Within r2SCAN+rVV10, the band of the Si-O stretch of OH bonded to Si (mixed with the motion of the slab's own bonds; the lower in wavenumber of 2 such; 2 modes per cell) at the reacting site after the step O-H* + O-HfBr3* → (O)2HfBr2* + HBr (earlier: HfBr4 binds at O-H and loses Br as HBr) on amorphous SiO2 surface model (OH coverage = 4.1 nm⁻²) (cell area 1.5 nm²) (remark: not checked against measurements; one small patch, and a learned potential made the glass; the product may have lower forms) is found to have an infrared intensity I_⊥ (per cell, field perpendicular to the surface plane) of 17 km/mol.